DFT results

## Zn2CuSr8 (P-1)
r²SCAN results
heat of formation: -0.01 eV atom⁻¹

## InMg5Ba6 (Immm)
r²SCAN results
optical dielectric constant (real part, 633 nm): -3.4
ε_2 at 633 nm: 15

## zirconium diarsenide (ZrAs2) (P4/nmm)
r²SCAN results
Im ε_inter at ħω = 0.5 eV: 31
Im ε_inter at ħω = 0.75 eV: 23
Im ε_inter at ħω = 1 eV: 11
Im ε_inter at ħω = 1.25 eV: 9.2
Im ε_inter at ħω = 1.5 eV: 16
Im ε_inter at ħω = 2 eV: 26

## Ga3MnLa3 (C2/m)
r²SCAN results
average volume per atom: 25.9 Å³ per atom

## CuMnZr2 (P4/mmm)
r²SCAN results
elastic tensor component C11: 149 GPa
elastic tensor component C12: 72.3 GPa
elastic tensor component C13: 89.6 GPa
elastic tensor component C33: 112 GPa
elastic tensor component C44: 54.0 GPa
elastic tensor component C66: 36.3 GPa

## GaIrU (P-62m)
r²SCAN results
closest Ir–Ga contact distance: 2.61 angstrom
closest U–Ir contact distance: 2.90 angstrom

## GaCoY4 (C2/c)
r²SCAN results
Y 4d PDOS per atom integrated over occupied states: 2.0
occupied Y 4d band center relative to the Fermi level: -1.43 eV
Co 3d PDOS per atom integrated over occupied states: 7.9
occupied Co 3d band center relative to the Fermi level: -1.94 eV
Ga 4s PDOS per atom integrated over occupied states: 1.2
occupied Ga 4s band center relative to the Fermi level: -6.17 eV

## Cu3CaBa4O9 (Pm-3n)
r²SCAN results
elastic tensor component C11: 198 GPa
elastic tensor component C12: 57.9 GPa
elastic tensor component C44: 41.8 GPa

## RuCoBaP2 (I-4m2)
r²SCAN results
ħω_p: 3.39 eV
Fermi-surface rms average of v_F: 5.13 ×10⁵ m/s
ρ·λ: 23.0 ×10⁻¹⁶ Ω m²
lowest plasma frequency ω_p: 2.19 eV
plasma frequency along the direction where it is highest: 3.85 eV
ρ_0λ along the best axis: 17.7 ×10⁻¹⁶ Ω m²

## Bi3O10P2 (P-1)
HSE06 results
calculated min. direct gap: 1.08 eV
calculated band gap in the presence of spin-orbit coupling: 1.05 eV

## ordered Ba0.75Sr0.25Br2 (I4/mmm)
r2SCAN+rVV10 results
ab-plane hole mass: 1.0 m₀
m*_h,∥c: 0.96 m₀

## AuPd4La2Ge3 (P-4m2)
r²SCAN results
volume-normalised absorption cross-section of a small spherical particle in water over 400–700 nm: 23 μm²/μm³
volume-normalised absorption cross-section of a small spherical particle in water over 700–1350 nm: 6.7 μm²/μm³